First-principles data

With r2SCAN+rVV10, we obtain for the reaction RuCp2 → Ru(C5H5)* + C5H5* (RuCp2 = bis(cyclopentadienyl)ruthenium) on bare Ir(111) (1.02 nm² cell) (remark: this method missed its lab check on barriers; from a constrained structure, not a true saddle) an ETS relative to the separated reactants of -0.73 eV.
Calculations on the reaction Si-H* + Hf(NEtMe)4 → Si-Hf(NEtMe)3* + HNEtMe (Hf(NEtMe)4 = tetrakis(ethylmethylamido)hafnium) on Si(110), with one H on each top Si atom (1.25 nm² cell) with r2SCAN+rVV10 (remark: this method missed its lab check on barriers; a higher saddle may lie on the way) yield an ETS relative to the separated reactants of 0.00 eV.
With r2SCAN+rVV10, we obtain for the reaction [C6H6N]* + GaCl3 → Cl* + [C6H6N]GaCl2 at a full inhibitor layer of aniline (bound by aniline → C6H6N* + ½ H2; 4.5 per nm²) on TiN(100) (clean surface) (simulation cell cross-section 1.78 nm²) (remark: not checked against measurements; an unconfirmed saddle) an ETS relative to the separated reactants of 0.56 eV.
Calculations on the reaction MoO2Cl2 → MoO2Cl2* (between the inhibitors) at a full inhibitor layer of 1-octanethiol (bound by OctSH → C8H17S* + ½ H2; 5.9 per nm²), less one molecule per cell, on clean molybdenum (110) surface (simulation cell cross-section 1.54 nm²) with rev-vdW-DF2//r2SCAN+rVV10 (remark: not checked against measurements; the reference layer relaxed to a lower form; the top may be a constrained point on the way into the layer) yield an ETS relative to the separated reactants of -0.11 eV and an activation barrier relative to the adsorbed state of 0.50 eV.